Simulation summary

## titanium diffusing along a symmetric Σ3 (112)[1-10] tilt boundary in FCC rhodium
PBEsol results
remark: the same calculation in r2SCAN missed its lab check
energy barrier for migration along [1-10] of the pair formed by Ti on a Rh site and a Rh vacancy: 1.21 eV
energy barrier for migration along [11-1] of the pair formed by Ti on a Rh site and a Rh vacancy: 1.23 eV
barrier to titanium migration by an interstitial or interstitialcy mechanism along [1-10]: 0.60 eV
barrier to titanium migration by an interstitial or interstitialcy mechanism along [11-1]: 1.05 eV